DFT results

- O-covered Mo(110) (0.50 ML, threefold sites, 2×1), C atom (bonded to 3 H and Si; one of 3 alike) of intact adsorbed SiHMe3, adsorption density 0.89 nm⁻²: PBEsol ΔSCF on r²SCAN+rVV10 geometries (remark: not checked against measurements; at best metastable, as a reacted form is lower; the hole is probably overscreened in this small cell) core-level C 1s binding-energy shift (relative to C bonded to 3 H and Si in gaseous SiHMe3, after adding the adsorbate-free surface's work function) -0.61 eV
- electron-induced ion-pair dissociation of gaseous Ru(C2H4)(CO)2 into C2H4⁺ and Ru(CO)2⁻: PBE0-D3(BJ)//ωB97X-D3(BJ) (remark: not checked against measurements) thermochemical threshold Eth(0 K) 10.50 eV
- a-SiO2 slab with 4.1 surface OH per nm², MoO2Cl2 adsorbed on a full inhibitor layer of HCOOH (bound by HCOOH + OH* → CHO2* + H2O; 4.1 per nm²), less one molecule per cell,, supercell area 1.45 nm², p_gas = 10 Pa: transition-state theory on r²SCAN+rVV10 (remark: not checked against measurements; one patch of a glass that a learned potential made; the slab has a lower form; with estimated vibrations) log₁₀ of the equilibrium fractional surface coverage of the undissociated molecule at 400 °C, reactions excluded -6.2
- Si2N2O glass, reaction Si-O + HF → Si-F + H-O of one molecule with one Si-O bond, attack at the Si of one SiO3N1 unit, 1.63 Å bond picked for low saddle-point energy, leaving O shared by 2 Si with a bridging angle of 120°: r²SCAN on r²SCAN+rVV10 geometries (remark: the same calculation in r2SCAN+rVV10 missed its lab check on reaction energies; a learned potential made the glass; the attacked bond doesn't fully break) E(product) − E(empty glass) − E(free molecule) -0.91 eV
- gas-phase dissociative ionization e⁻ + MoCpH2 → MoCpH + H⁺ + 2 e⁻: PBE0-D3(BJ)//ωB97X-D3(BJ) (remark: not checked against measurements; a ground state's spin is unsure) thermochemical threshold Eth(0 K) 16.35 eV
- gas-phase adduct of RhCl(PF3) with SiH2Cl2 preceding oxidative addition to form RhH(SiHCl2)Cl(PF3), triplet spin state: PBE0-D3(BJ)//ωB97X-D3(BJ) (remark: not checked against measurements) enthalpy change from the free reactants at 298 K -43.5 kJ mol⁻¹
- amorphous phase of In-Ga-Zn-O with 2:1:1 cation stoichiometry, Ga atom (bonded to 4 O; 3.77 Å from the defect) at interstitial H (charge -1; as a hydroxyl; nearest metals Zn at 2.5 Å, Zn at 2.6 Å, In at 2.6 Å, In at 2.8 Å and Ga at 2.8 Å): r2SCAN meta-GGA (remark: such values missed their lab check; a learned potential made the glass; metals trap two of the electrons, and in HSE06 such forms are almost never as stable as charge +1; includes a lasting rearrangement of the glass) C_Q (e²qQ/h) of ⁷¹Ga 11.5 MHz, quadrupolar asymmetry 0.79
- amorphous HfO2 with 6.7 OH per nm², reaction O-[C6H11]* + HfCl4 → O-HfCl3* + [C6H11]Cl at a full inhibitor layer of 3-hexyne (bound by hexyne + H* → C6H11*; 2.5 per nm²), 1.19 nm² cell: rev-vdW-DF2//r²SCAN+rVV10 (remark: not checked against measurements; one patch of a glass that a learned potential made) final-state energy with products adsorbed, relative to reactants at infinite separation -0.71 eV
- CuAu-I ordered In0.5Ga0.5As, oxygen at the arsenic position (O_As), In and Ga in alternate (001) planes (the real alloy is mostly random), charge +1, Cs symmetry, local vibrational mode: the 2nd highest of 2: r2SCAN meta-GGA harmonic frequency 387 cm^-1, harmonic wavenumber for a supercell of 64 lattice sites with single-k-point sampling 389 cm^-1, ω_harm (¹⁶O→¹⁸O at defect O) 366 cm^-1
- N(CH3)2 adlayer on the Mo/Si-terminated (110) surface of tetragonal MoSi2, cell cross-section 1.25 nm^2: rev-vdW-DF2 (remark: the surface itself rearranges; a forced packing, past saturation) WF at 7.2 per nm² 3.10 eV, q_Bader per adsorbate (average, 7.2 nm⁻²) -0.62 e
- hexagonal Re (P6_3/mmc): RPBE crystal binding energy relative to isolated atoms 7.04 eV/atom; vs observed: Re (hexagonal close-packed, P63/mmc): cohesive energy = 791 kJ/mol (enthalpy of sublimation)
- 4H-SiC (P63mc), P on C's site next to a vacancy of C, 4H polytype, charge -1, on the C site with 4 Si at 1.88 to 1.90 Å, atom: Si with 2 C at 2.23 to 2.29 Å, 1 P at 2.28 Å and 3 Si at 2.30 to 2.46 Å, 2.3 Å from the defect: HSE06 ΔSCF on r²SCAN geometries (remark: such values missed their lab check; the frozen core may make Si's shifts 10 to 20% too large) Si 2p BE shift referenced to the same crystallographic site in the pristine host -1.22 eV, Si 2p core-level binding energy shift relative to the average over Si sites in the perfect crystal -1.24 eV
- Si(110) surface covered with adsorbed chlorine, reaction SiH2(g) + Cl* → SiH2Cl* (insertion in a surface bond) at a surface Si atom, periodic surface cell, 1.25 nm²: transition-state theory on HSE06-D3(BJ)//r²SCAN+rVV10 with a CCSD(T) cluster correction (remark: not checked against measurements; includes the strain of a crowded layer) log10 of the rate constant in s⁻¹ from the adsorbed state at 400 °C 7.7, log10 of the rate constant in s⁻¹ from the adsorbed state at 600 °C 8.6
- amorphous InGaZnO4 surface with OH at an areal density of 6.9 nm⁻², surface Zn atom (bonded to 4 O; 2.6 Å below the adsorbate-free surface's top heavy atom) beside the adsorbed product of the step O-ZrCl3* + H2O → O-ZrCl2(OH)* + HCl (earlier: ZrCl4 binds at O-H and loses Cl as HCl), adsorption density 0.86 nm⁻²: r²SCAN ΔSCF on r²SCAN+rVV10 geometries (remark: its lab check passed, but had no case like this; one small patch, and a learned potential made the glass; the surface is metastable, as it has a lower form; its calibration, in a metal, may not carry over; the product may have lower forms) Zn 2p3/2 XPS binding energy referred to the vacuum level of the surface before adsorption and calibrated to a single measured peak 1025.87 eV
- Σ11 (113)[1-10] symmetric tilt grain boundary in CsCl-type NiAl: LAK + Landauer transport (remark: the same calculation in r2SCAN missed its lab check on pure metals' clean boundaries) Sharvin-corrected specific resistance 0.531 fΩ m², mean electron reflectivity 35.0 %, Landauer conductance divided by cross-sectional area 0.6599 ×10¹⁵ S/m²
- reaction SiCl2N(CH3)2* → N(CH3)2* + SiCl2* on Ru/Si-terminated CsCl-type RuSi(110): r²SCAN+rVV10//rev-vdW-DF2 (remark: the same calculation in rev-vdW-DF2 missed its lab check) energy barrier for the surface reaction from the adsorbed initial state 1.16 eV